ferroelectric orthorhombic HfO2, Ti substituting for Hf, charge +1, spin 1/2, about C1 symmetry, nucleus: O with 2 Hf at 2.13 to 2.26 Å, 1 Ti at 2.14 Å and 1 O at 2.29 Å, with the most spin by HSE06 (remark: a lower, rearranged state exists; the electron may be partly the host's own) → site-projected net spin of p character (PAW sphere) 0.500 electrons
the reaction Si3H8* → SiH3SiHSiH3* + H* on Si-terminated PtSi(011) (axes b < a < c) precovered with 5.1 F per nm², 1.58 nm² cell by rev-vdW-DF2 (remark: this method missed its lab check on clean surfaces' barriers; it binds differently on the clean surface) → ΔETS relative to the clean surface (gas-phase reference for both) 0.18 eV
amorphous oxide of In and Zn in the atomic ratio 1:2, Zn atom (bonded to 4 O and 1 H; to 4 O without the defect; 1.69 Å from the defect) at interstitial H (charge -1; as H on metal; nearest metals Zn at 1.6 Å, Zn at 1.7 Å, Zn at 3.2 Å, Zn at 3.2 Å and Zn at 3.2 Å) by LAK on r²SCAN geometries (remark: such values missed their lab check; a learned potential made the glass; usually not the lowest form at this charge) → zinc-67 quadrupolar coupling C_Q -17.1 MHz
reaction of Sn(CH3)4 with HCl to form Sn(CH3)3Cl and CH4 in the gas phase by ωB97M-V//ωB97X-D3(BJ) (remark: this method missed its lab check on activation energies) → ΔH‡ (298 K, singlet path, vs. separated reactants) 84.9 kJ mol⁻¹
low-cristobalite SiO2(101) (single-silanol coverage: 4.9 nm⁻²), band of the antisymmetric deformation of CH3 bonded to O (6 modes per cell) at the reacting site before the step O-Hf(OMe)3* + H2S → O-Hf(OMe)2(SH)* + MeOH (earlier: Hf(OMe)4 monomer binds at O-H and loses OMe as MeOH), 1.6 nm² surface cell by GGA-PBEsol (remark: not checked against measurements; rough, from few k-points) → IR intensity per cell summed over both in-plane directions 20 km/mol
In-Ga-Zn oxide (amorphous, 3:2:1 metal atomic ratio), O atom (neighbours Zn at 2.09 Å (which has 3 O), In at 2.11 Å (5 O), In at 2.11 Å (5 O), In at 2.33 Å (6 O); 2.56 Å from the defect) at interstitial H (charge -1; as H on metal; nearest metals Zn at 1.6 Å, In at 1.9 Å, In at 2.8 Å, Ga at 3.1 Å and In at 3.4 Å) by r²SCAN (remark: not checked against measurements; a learned potential made the glass; usually not the lowest form at this charge; includes a lasting rearrangement of the glass; without the cell's charged background, about 0.2 eV higher per unit of positive charge; with the core hole its sign may differ) → O 1s BE shift (initial state only) vs. mean O BE of the defect-free film 0.37 eV, defect-induced initial-state shift in the O 1s binding energy of the same atom 1.18 eV
aqueous cleavage of the Si-C bond of SiF3-CH2SiH3 (a cluster model of SiC or SiCO) by OH⁻ with N(CH3)4⁺, with 3 extra water molecules treated explicitly, 1 mol L⁻¹ preassembled etchant, via an associative pathway by PBE0-D3(BJ)/SMD//B3LYP-D4 (remark: this method missed its lab check) → overall free-energy barrier ΔG‡ (25 °C, largest climb from the reactants or any earlier minimum) 134.7 kJ mol⁻¹, log10 of the per-bond transition state theory rate in s⁻¹ at 25 °C with 1 M preformed etchant complex -10.8
BAs (space group F-43m) doped with 5.7×10²⁰ cm⁻³ Si occupying 1.56% of the B sublattice, regularly spaced neutral dopants, constrained to the pristine r2SCAN cell, no SO coupling by LAK on r²SCAN geometries (remark: the same calculation in HSE06 missed its lab check) → computed band gap change of the undoped host at the same electron concentration in a jellium background -0.004 eV, electron optical mass in the jellium-doped pure host at equal carrier density 0.335 mₑ, unscreened plasma frequency of the undoped host with the same number of electrons in a jellium background 1.53 eV
oxygen outdiffusion at the ruthenium (0001) surface, 15.7 O/nm² adlayer (9/cell), weakest-bound atom, 2.15–4.3 Å deep → subsurface ≤ 2.15 Å deep, most stable site of each range, rest on the surface by RPBE + harmonic transition-state theory on rescaled rev-vdW-DF2 geometries and vibrations (remark: not checked against measurements) → log₁₀[k(200 °C)/s⁻¹] 1.0, log₁₀[k(300 °C)/s⁻¹] 3.1, log₁₀[k(400 °C)/s⁻¹] 4.6
Pca2_1 ZrO2 (101) slab in vacuum (8 cation layers), 1 by 2 cell, polar axis c, positive face takes up 3 OH⁻ and negative face an equal number of H⁺ per 74 Å² cell by LDA on r²SCAN+rVV10 geometries (remark: not checked against measurements; includes the effect of the field from its faces' net charge; the bare film is only metastable) → H2O adsorption energy per pair of charges placed on the faces, relative to the clean slab (negative if exothermic) -2.771 eV
In-doped wurtzite CdSe (P6₃mc) with In on 2.78% of the Cd sites (4.9×10²⁰ cm⁻³), non-SOC calculation, ordered array of charge-neutral dopants, undoped r2SCAN+rVV10 cell parameters by r²SCAN (remark: the same calculation in HSE06 missed its lab check) → computed doping-induced band gap change between the host-like band edges -0.069 eV
the reaction SiCl2CH3* → CH3* + SiCl2* on Si/Ti-terminated C54-TiSi2(131) (axes a < b < c) by rev-vdW-DF2 (remark: not checked against measurements) → energy of reaction with all species adsorbed separately -0.02 eV
Ni/V(110), single adatom at a close-packed step by r²SCAN+rVV10 (remark: the adatom is metastable, as it's lower once it enters or rearranges the surface) → E(step foot) − E(terrace) -0.398 eV
diamond cubic Si (space group Fd-3m), Ga on Si's site next to interstitial Mn, net spin 5 μB at charge +1 and 4 μB at charge 0 by DD-r²SCAN + one-dimensional multiphonon theory with HSE06 coupling (remark: from an extrapolated curve; other routes probably dominate; such values missed their lab check badly, and real capture can be far faster) → direct NMP electron capture cross section, 300 K, charge state +1 1e-16 cm²
free-standing rutile (P42/mnm) TiO2(110) slab with 6 cation layers, 2×1 cell, bare, doped with 2 N for O and 1 O vacancy per 38 Å² cell, dopants in the outermost cation layer by one-shot HSE06 on r²SCAN+rVV10 orbitals and geometries (remark: the same calculation in r2SCAN+rVV10 missed its lab check) → segregation energy E_seg relative to the slab center (negative = favorable) -0.393 eV per N
NZr (space group Fm-3m, cubic), F randomly substituted for N, mean over directions with stationary atoms, defect-to-lattice-site ratio 2.9:100, or 6% of the nitrogen positions by PBEsol + Kubo-Greenwood → ρ0 25.2 uOhm cm, concentration-normalised residual resistivity of the defects 8.7 μΩ cm per % of sites
reconstructed bare β-Si3N4(0001) after substitution of Br for N (0.7 N sites per nm², 3 Br per site), reaction N(surface) + 3/2 Br2(g) → 3 Br(surface) + 1/2 N2(g), 1.50 nm² supercell by HSE06//r²SCAN+rVV10 (remark: not checked against measurements; a rebuilt layer, which a real surface needn't reach; its edge-sharing tetrahedra may be unusually reactive) → average reaction energy from zero to this coverage -6.53 eV
diffusion of the substitutional Ge–V_Ni complex along the [1-10]-axis Σ3 (111) symmetric tilt grain boundary of NiAl (CsCl type) by GGA-PBEsol (remark: not checked against measurements) → segregation energy referenced to the identical defect in bulk NiAl (negative values favor segregation) -1.33 eV
clean wz-ZnO(10-10) surface, C atom (in C2H5Zn; bonded to 2 H, C and Zn) of the adsorbed product of the step ZnEt2 → ZnEt* + Et*, θ = 0.75 nm⁻² by r²SCAN on r²SCAN+rVV10 geometries (remark: the product may have lower forms) → net Bader charge of the carbon atom in the ground state -0.26 e, net Bader charge of the core-ionized carbon atom, core-hole charge included -1.10 e, adsorbate's uptake of Bader electrons in response to core ionisation (overstates the charge transfer) 0.21
amorphous oxide of In and Zn in the atomic ratio 2:1, O atom (bonded to 4 In; 3.90 Å from the defect) at an O vacancy holding one H (charge +1; as H on metal; the missing O was bonded to 3 In; nearest metals In at 2.1 Å, In at 2.2 Å, In at 2.5 Å, Zn at 3.1 Å and Zn at 3.1 Å) by r²SCAN (remark: such values missed their lab check; a learned potential made the glass; the sign means little, as η is near 1) → NQCC C_Q for ¹⁷O 1.99 MHz, quadrupolar asymmetry parameter ηQ 0.93
HF2⁻-induced Si–H bond rupture in Si(SiH3)3-H (a molecular model of silicon) in aqueous media, associative pathway, 6 additional explicit waters, etchant concentration 1 mol/L by r²SCAN-D4/SMD//B3LYP-D4 (remark: this method missed its lab check) → overall free-energy barrier ΔG‡ (25 °C, largest climb from the reactants or any earlier minimum) 94.6 kJ mol⁻¹, log10 of the Eyring rate constant per bond (s⁻¹) at 25 °C and 1 M etchant -3.8
amorphous oxide of In and Ga in the atomic ratio 1:5, O atom (bonded to 3 Ga at 1.82 to 1.96 Å) (the lower in coupling of 2 such), no defects, quench #5 by r²SCAN (remark: such values missed their lab check; a learned potential made the glass) → NQCC C_Q for ¹⁷O 4.18 MHz, quadrupolar asymmetry parameter ηQ 0.75
bixbyite In2O3 (space group Ia-3), F on O's site next to a vacancy of In, on the In site with 6 O neighbours at a mean 2.19 Å, net spin 1 μB at charge +1 and 0 μB at charge 0 by r²SCAN (remark: one charge is never the lowest (negative U); a lower electronic state was found; the host also self-traps holes; such barriers missed their lab check, and real ones can be far lower) → Marcus-theory energy barrier to hole capture, initial charge 0 0.00 eV
gas-phase dissociative electron attachment e⁻ + MnCp(CO)(NCMe) → Mn(CO)(NCMe) + Cp⁻, NCMe: acetonitrile by r²SCAN-D4//ωB97X-D3(BJ) (remark: not checked against measurements; a ground state's spin is unsure) → thermochemical threshold Eth(0 K) 1.42 eV
antiparallel bilayer of CdI2-type ZnBr2 on GaSe midway between AbbA BaC and AbbA CbA stacking, bottom-up stacking notation, uppercase anions, strained into a commensurate 1×1 cell by optB86b-vdW (remark: not checked against measurements) → electrostatic potential difference (vacuum above minus vacuum below) 67.2 mV
single adatom of Cu on Al(111) with one quarter of its top-layer sites taken by W by transition-state theory on PBEsol with r²SCAN+rVV10's prefactor (remark: not checked against measurements; may be too low, as the atom has already sunk at this saddle; the adatom is metastable, as it's lower once it enters or rearranges the surface; the added element's arrangement is assumed; the prefactor is assumed, and may be tenfold off; only a scale, as the barrier is under 3 kT) → site-exchange rate per path with a top-layer atom, 25 °C 1.5e+11 s⁻¹, site-exchange rate per path with a top-layer atom, 100 °C 2.5e+11 s⁻¹, site-exchange rate per path with a top-layer atom, 250 °C 4.5e+11 s⁻¹, site-exchange rate per path with a top-layer atom, 400 °C 6.2e+11 s⁻¹
interstitial H in amorphous In-Ga-Zn oxide (In:Ga:Zn = 1:2:1), 171-atom sample no. 3, Fermi level at the conduction band minimum, against ½H2 by DD-PBE0 (remark: a learned potential made the glass; not checked against measurements) → ΔEf of OH adjacent to two trapped electrons at its lowest-energy site (q = -1) 0.01 eV
HfZrO4 (space group Pc), C on O's site next to F on O's site, polar orthorhombic phase, Hf and Zr in alternate (001) planes, charge 0, spin 1/2, on the O site with 1 Hf and 2 Zr at a mean 2.11 Å and the O site with 2 Hf and 2 Zr at a mean 2.19 Å, about C1 symmetry, nucleus: O with 2 Zr at 2.00 to 2.19 Å and 1 Hf at 2.16 Å, 2.81 Å from the atom with the most spin by r²SCAN on HSE06 geometries (remark: this charge is never the stable one) → ¹⁷O quadrupolar coupling constant CQ 1.40 MHz, spin-up minus spin-down electron count in the atom's Voronoi cell 0.020 electrons
In-Ga-Zn oxide (amorphous, 1:3:2 metal atomic ratio), Ga atom (bonded to 4 O at 1.82 to 1.86 Å) (the 3rd highest in coupling of 3 such), no defects, quench #8 by r²SCAN (remark: such values missed their lab check; a learned potential made the glass) → gallium-71 quadrupolar coupling C_Q -8.9 MHz, quadrupolar asymmetry parameter ηQ 0.30
low-density amorphous InGaZnO4 (5.24 g/cm³) with one O atom replaced by F, O site with Ga–O = 1.83 Å, Zn–O = 1.98 Å and In–O = 2.05 Å before defect formation by r²SCAN (remark: a learned potential made the glass; not checked against measurements; one site in one model) → Fermi level, counted upwards from the conduction band minimum, at which the ion takes two electrons and parts into a neutral O vacancy and a distant ion (charge +1) 0.37 eV
gas-phase ion-pair formation e⁻ + Ni(NMe2) → Ni⁻ + NMe2⁺ (rearranged) + e⁻ by ωB97M-V//ωB97X-D3(BJ) (remark: not checked against measurements; the double hybrid and the other functionals disagree) → thermochemical threshold Eth(0 K) 6.94 eV
Cu (space group Fm-3m, cubic), B adatom on the (100) surface, unreconstructed stepped (9 -1 1) slab, [011]-oriented steps, terraces 11.4 Å wide, one B adatom every 7.6 Å along the step, bound to 2 step-base, 2 terrace and 1 step-edge Cu atoms by GGA-PBEsol (remark: not checked against measurements) → E − E(most stable terrace site) -0.04 eV